First-principles data

| Crystal | Symmetry | Case | Theory | Remark | Result |
|---|---|---|---|---|---|
| Mg_5 on Ru(0001) with 1 ML of H in fcc hollows | - | lowest-energy geometry found, no chemical reaction with the support | DFT-PBEsol | the same calculation in r2SCAN+rVV10 missed its lab check | energy gain per atom on clustering of isolated adatoms (positive if clustering is favourable) 0.19 eV; dissociation energy for loss of one atom as an isolated adatom 0.27 eV; ΔE per atom relative to bulk metal -0.01 eV; average binding energy per atom of the supported cluster, free-atom reference (positive = bound) 1.72 eV; energy cost of dividing into two surface-bound clusters with 3 and 2 atoms 0.13 eV |
| amorphous In-Ga-Zn oxide (In:Ga:Zn = 5:1:6) | - | O atom (neighbours In at 2.03 Å (which has 5 O), In at 2.08 Å (3 O), In at 2.09 Å (5 O); 2.55 Å from the defect) at an O vacancy (charge 0; the missing O was bonded to 3 In; nearest metals In at 1.5 Å, In at 2.2 Å, In at 2.6 Å, In at 3.5 Å and Zn at 3.5 Å) | LAK with a full core hole on r2SCAN geometries | such values missed their lab check; a learned potential made the glass; includes a lasting rearrangement of the glass | O K-edge onset energy relative to that of the same atom in the defect-free cell -0.42 eV; O K-edge absorption centroid shift relative to the same atom without the defect 0.17 eV |
| amorphous In-Ga-Zn oxide (In:Ga:Zn = 4:1:1) | - | O atom (bonded to 2 In and 1 Ga at 1.79 to 2.22 Å), defect-free, quenched sample 5 | HSE06 on r2SCAN geometries | such values missed their lab check; a learned potential made the glass; the sign means little, as η is near 1 | NQCC C_Q for ¹⁷O 3.97 MHz |
| amorphous InGaZnO$_{4}$ with 6.9 × 10¹⁴ OH groups/cm² | - | reaction O-H* + SiMe3(NHSiMe3) → O-SiMe3* + SiMe3(NH2) (first ligand exchange), 1.16 nm² supercell | HSE06-D3(BJ)//r2SCAN+rVV10 | not checked against measurements; one patch of a glass that a learned potential made | E(pre-reaction complex) − E(surface) − E(gas-phase reactant) -1.48 eV; overall reaction energy ΔE (isolated reactants → isolated products) -0.78 eV; overall reaction energy at the most favourable site found (isolated reactants → isolated products) -0.91 eV; pre-desorption reaction energy E$_{rxn}$ (vs. separated reactants) -1.99 eV; energy of desorption of the volatile reaction product 1.21 eV |
| Ge(110) surface with all other surface sites capped by H | - | reaction GeCl2(g) → GeCl2* (addition to dangling bonds; the Ge atom bridges the two sites) at two bonded surface atoms (bare Ge and bare Ge), 1.36 nm² surface cell | rev-vdW-DF2//r2SCAN+rVV10 | r2SCAN+rVV10 missed its lab check on barriers; a barrierless path may exist; a lower path may exist | surface reaction barrier from the adsorbed reactant, E$_{act}$ 0.25 eV; ΔE‡ measured from the infinitely separated reactants -0.50 eV; reverse barrier height E$_{b}$,rev 0.00 eV |
| NiSi$_{2}$ | Fm$\bar{3}$m | dissolved In, chemical-potential range limited by precipitation of the pure elements or by vacancies forming spontaneously, without other compounds as competing phases | DFT-r2SCAN | not checked against measurements | equilibrium E$_{a}$ for interstitial diffusion from the ground-state site, Ni-rich 6.99 eV; equilibrium E$_{a}$ for interstitial diffusion from the ground-state site, Si-rich 6.82 eV |
| a-In–Ga–Zn–O with cation ratio In:Ga:Zn = 1:4:1 | - | Ga atom (bonded to 4 O at 1.81 to 1.86 Å), pristine structure from quench run 8 | DFT-r2SCAN | such values missed their lab check; a learned potential made the glass | ⁷¹Ga quadrupolar coupling constant C_Q 17.9 MHz; η$_{Q}$ 0.86 |
| TiSi | Pnma | randomly placed interstitial O atoms, 12.0 per 100 lattice sites | r2SCAN on PBEsol geometries | a cell changed shape, which a film might not allow | approx. Ti share of PDOS(E$_{F}$) 90 %; approx. Si share of PDOS(E$_{F}$) 7 %; approx. O share of PDOS(E$_{F}$) 3 % |
| near-interface V_O–H defect in the m-HfO$_{2}$(001)/a-SiO$_{2}$ stack | - | d = 0.8 Å from interface 2 into m-HfO$_{2}$ | DFT-HSE06 | one site in one model; not checked against measurements | binding energy E$_{b}$ referenced to an isolated H atom, positive for a bound state, with the defect charge unchanged at 0 3.05 eV |
| a shorted capacitor of tetragonal (P4mm) PbZr0.5Ti0.5O3 (001) between Ni-ended NiAl(001) electrodes | - | 16 cation planes thick, ending in (Zr,Ti)O2 below and PbO above, ordered alloy, CsCl-type NiAl strained to fit the film, abrupt single-domain model, polarized toward the top interface | PBEsol on r2SCAN+rVV10 geometries | not checked against measurements | out-of-plane electric field in the film (negative when opposite to the polarization) -1.9 MV/cm |
| the reaction Ti(CH3)Cp2* → Ti(CH3)(Cp)* + (Cp)* on Si/Ti-terminated Ti5Si3(0001) | - | - | harmonic transition-state theory on optB88-vdW//rev-vdW-DF2 | the same calculation in rev-vdW-DF2 missed its lab check on barriers; the program warned about an electronic state; an earlier saddle may be higher | 300 °C reverse rate constant per site at unit coverages, log10(k/s⁻¹) 4.5 |
| Si–Br bond scission by OH⁻(aq) in the Si(SiH$_{3}$)$_{3}$–Br cluster representing a halogen-etched Si surface | - | 1 M etchant, +6 explicit H2O, direct reaction, no adduct formed | LC-ωPBE-D3(BJ)/SMD//B3LYP-D4 | this method missed its lab check | ΔG of the reactant complex vs. separated reactants (25 °C) 28.0 kJ mol⁻¹; Gibbs free energy of the product complex relative to the separated reactants at 25 °C -78.2 kJ mol⁻¹ |
| w-AlN | - | complex of aluminum-site silicon and nitrogen-site carbon, charge +1, spin 1/2, about Cs symmetry, nucleus: Al with 3 N at 1.86 to 1.87 Å and 1 C at 2.11 Å, 2.11 Å from the atom with the most spin | PBEsol on HSE06 geometries | the isotropic part lacks core polarization | a$_{iso}$(²⁷Al) 16.8 MHz; b(²⁷Al) = (A$_{∥}$ − A$_{iso}$)/2 12.8 MHz |
| (101)-oriented alpha-cristobalite SiO$_{2}$ with 4.9 Q3 Si-OH surface sites per nm² | - | band of the O-H stretch of weakly hydrogen-bonded OH bonded to Hf and Si (one mode per cell) at the reacting site after the step O-HfCl3* + H2Se → O-HfCl2(SeH)* + HCl (earlier: HfCl4 binds at O-H and loses Cl as HCl), cell area 1.6 nm² | rev-vdW-DF2 | the product may have lower forms | mean length of the bonds involved in the stretch 0.989 Å |
| β-N$_{4}$Si$_{3}$ | P6$_{3}$/m | nitrogen-site phosphorus, N(6h), q = -2, P displaced off the lattice site, no phonon–free-carrier scattering, orientationally averaged | HSE06 (partly with r2SCAN force constants) + T-matrix and Boltzmann transport | the same calculation in r2SCAN missed its lab check on dopants that give free carriers; the defect's scattering is probably a little low; this method makes the pure crystal's conductivity far too high; a defect's relative effect may be much too large | threshold defect concentration (10% decrease in lattice thermal conductivity κ$_{lat}$, 300 K) 3.6e+18 per cm³; threshold defect concentration (50% decrease in lattice thermal conductivity κ$_{lat}$, 300 K) 5.2e+19 per cm³ |
| amorphous phase of La$_{2}$O$_{3}$ | - | reaction La-O + NH3 → La-NH2 + H-O of one molecule with one La-O bond, one typical reaction site, bond length 2.36 Å, first shell of the attacked La: 6 O, of the leaving O: 4 La at 100°, 120° and 133° to the bond | r2SCAN+rVV10 | barely checked against measurements; a learned potential made the glass; other bonds change too; probably about 0.2 eV too low, to judge by coupled cluster on molecules; the search is unsure in glasses with a metal; the attacked bond doesn't fully break; a higher saddle may lie on the way | energy of the transition state with respect to the separated reactants (free molecule and glass) 0.99 eV |
| amorphous In-Zn oxide (In:Zn = 1:3) | - | O atom (neighbours Zn at 1.89 Å (which has 3 O), Zn at 2.06 Å (4 O), Zn at 2.06 Å (4 O), In at 2.25 Å (5 O); 1.57 Å from the defect) at an O vacancy (charge +2; the missing O was bonded to 1 In and 3 Zn; nearest metals Zn at 2.1 Å, Zn at 2.1 Å, In at 2.5 Å, Zn at 2.8 Å and In at 3.3 Å) | r2SCAN with a full core hole | such values missed their lab check; a learned potential made the glass | O K-edge onset energy relative to that of the same atom in the defect-free cell 0.27 eV; O K-edge absorption centroid shift relative to the same atom without the defect 0.18 eV |
| Zr adatom on Au(111) | - | - | r2SCAN+rVV10 | - | shortest interatomic distance to Au at the top of the lowest hopping barrier 2.54 Å; saddle-point height over the outermost atom of the clean surface, lowest-energy hopping path 1.73 Å; Bader charge at the saddle point of the lowest-barrier hop 1.58 e; absolute value of the Hirshfeld-projected spin moment on the adatom, easiest-hop TS 0.35 μ_B |
| shorted MIM capacitor with a wurtzite Al$_{0.86}$Sc$_{0.14}$N(0001) dielectric and Ni(111) electrodes | - | film 8 cation planes thick, ordered alloy, zigzag chains of the rarer cation, fcc Ni coherently strained to the film, abrupt single-domain model, interface toward which P points | r2SCAN+rVV10 | not checked against measurements | areal number density of film Sc to electrode Ni contacts 11.5 per nm²; min. contact length (film Sc to electrode Ni) 2.46 Å; average length of interfacial contacts between Sc atoms of the film and Ni atoms of the electrode 3.19 Å; areal number density of film Al to electrode Ni contacts 29.6 per nm²; min. contact length (film Al to electrode Ni) 2.50 Å; average length of interfacial contacts between Al atoms of the film and Ni atoms of the electrode 2.72 Å |
| monoclinic ZrO2 | P21/c | La on Zr's site next to Nb on Zr's site, charge +1, spin 1/2, about C1 symmetry, nucleus: La with 7 O at 2.31 to 2.43 Å, part of the defect, 4.39 Å from the atom with the most spin | r2SCAN on HSE06 geometries | a lower, rearranged state exists; the isotropic part lacks core polarization | ¹³⁹La isotropic hyperfine coupling constant 131 MHz; lanthanum-139 axial hyperfine parameter b (with A∥ = a + 2b) 40.7 MHz |
| reaction Ir(CH2CHCHCH2)(Cp)* → Ir(Cp)* + CH2CHCHCH2* on Ir(111) precovered with 5.6 NH per nm² | - | surface cell area 1.61 nm² | rev-vdW-DF2 | this method missed its lab check on clean surfaces' barriers; the layer rearranges into a lower form than its reference; the layer has a lower arrangement that the search missed; counts from the reactant's rearranged layer; the top may be too high, as its layer is in a higher form than the reactant's; the search may have missed a lower arrangement of the layer; DFT didn't follow the whole path | transition-state energy relative to the adsorbed reactant 2.29 eV |
| a-SiOₓ (x = 1.5, Si$_{44}$O$_{66}$ model) | - | reaction Si-O + HCl → Si-Cl + H-O of one molecule with one Si-O bond, in the activated complex for reaction at Si in 4-fold O coordination, cleaving a typical 1.63 Å bond to O that links 2 Si at an angle of 156° | r2SCAN+rVV10 | the glass is a bond-switching model | net Bader charge of the silicon atom under attack 3.18 e; AIM charge on the departing oxygen atom -1.52 e; atoms-in-molecules (AIM) net charge of the molecule's chlorine -0.72 e; Bader charge q(H) of the transferred atom 0.65 e |
| Ta4N3 | I4/mmm | Ir on N's site, vacancy-ordered rock-salt structure, the lowest of the inequivalent sites | DFT-r2SCAN | not checked against measurements; the ideal crystal is unstable in this method | solution energy of Ir relative to bulk Ir and N$_{2}$ 7.19 eV |
| S/Cu(100) with 15.8 S atoms nm⁻² adsorbed on the originally clean surface | - | 1.01 nm² surface cell | r2SCAN+rVV10 | a rebuilt layer, which a real surface needn't reach; from a provisional projection | ⟨ICOHP⟩ of intact Cu–Cu back bonds, before modification, surface Cu sites taking up 2 added S -0.83 eV; post-modification mean ICOHP of surviving Cu-Cu back bonds at surface Cu bonded to 2 added S -0.77 eV |
| gas-phase abstraction Pt(CH3)2(cod) + O → Pt(CH2)(CH3)(cod) + OH | - | cod: 1,5-cyclooctadiene | PW6B95-D3(BJ)//ωB97X-D3(BJ) | the same calculation in ωB97M-V missed its lab check on activation energies | enthalpy barrier at 298 K with respect to the free reactants on the triplet potential energy surface -16.8 kJ mol⁻¹ |
| V_Si near the interface of HfO$_{2}$ over SiO$_{2}$ on Si(001) | - | depth 3.0 Å in the Si, upper (001) face against SiO$_{2}$, interface 1 | HISS | one site in one model; one charge is only metastable; a nearby site is lower; a lower state of another sort isn't counted; the same calculation in HSE06 missed its lab check | E$_{t}$ − E$_{v}$ (-1/-2), Si 1.42 eV |
| C2H5 adsorbed on Rh(111) precovered with 1.9 (EtCp) per nm² | - | 1.57 nm² cell | rev-vdW-DF2 | - | net Bader charge of the adsorbate -0.16 e; ΔΦ$_{ads}$ 0.03 eV; highest adsorbate normal-mode frequency (harmonic approximation) 2964 cm^-1 |
| BN | F$\bar{4}$3m | complex of boron-site silicon and nitrogen-site carbon, charge +1, spin 1/2, about C3v symmetry, nucleus: Si with 3 N at 1.69 Å and 1 C at 1.74 Å, part of the defect, 1.74 Å from the atom with the most spin | r2SCAN on HSE06 geometries | probably depends on the cell's size; the isotropic part lacks core polarization | ²⁹Si isotropic hyperfine coupling constant -53.0 MHz; A$_{dip}$(²⁹Si) (A∥ = A$_{iso}$ + 2A_dip) -12.1 MHz |
| HfZrO4 | Pc | Mg on Hf's site next to W on Hf's site, polar orthorhombic phase, Hf and Zr in alternate (001) planes, charge -1, spin 1/2, about C1 symmetry, nucleus: Mg with 6 O at 2.07 to 2.26 Å, part of the defect, 3.64 Å from the atom with the most spin | DFT-HSE06 | the sign means little, as η is near 1 | e²qQ/h for ²⁵Mg -4.73 MHz; quadrupolar asymmetry parameter η$_{Q}$ 1 |
| hydroxylated monoclinic HfO$_{2}$($\bar{1}$11) surface (2.3 terminal OH/nm², 2.3 bridging OH/nm²) | - | surface Hf atom (bonded to 6 O, and to Cl of the adsorbate; 1.8 Å below the adsorbate-free surface's top heavy atom; one of 2 alike) beside intact adsorbed SiMeCl3, 0.76 nm⁻² coverage | r2SCAN ΔSCF on r2SCAN+rVV10 geometries | its lab check passed, but had no case like this; its calibration, in a metal, may not carry over; at best metastable, as a reacted form is lower; less sure for a transition metal in a compound | Hf 4f7/2 binding energy (referenced to the vacuum level of the adsorbate-free surface, calibrated to one measured line) 21.39 eV |
| orthorhombic (Pca2_1) Hf$_{0.5}$Zr$_{0.5}$O$_{2}$(001) ferroelectric capacitor with Ti-terminated TiN(111) electrodes at zero bias | - | 8 cation planes, ordered alloy model, TiN in the rock-salt structure strained to fit the film, abrupt interfaces with a single polar domain, P counted from cubic fluorite, top-interface first electrode plane with its metal swapped for Nb, polarized toward the top interface | spin-polarized r2SCAN+rVV10 on geometries relaxed without spin | the same calculation in HSE06 missed its lab check | electron Schottky barrier height with polarization pointing away from the interface 1.00 eV; electron barrier height for polarization directed toward the interface 1.83 eV; depth of the valence-band maximum below the electrode Fermi level (P away from the interface) 3.63 eV; hole injection barrier at the electrode to which the polarization points 2.79 eV |
| acetylacetone (enol) adsorbed on GaN(10-10), with one OH on each top Ga and one H on each top N | - | intact molecule, surface coverage 1.01 nm^-2 | HSE06-D3//r2SCAN+rVV10 | not checked against measurements | adsorption energy E$_{ads}$ (negative = exothermic) -0.73 eV |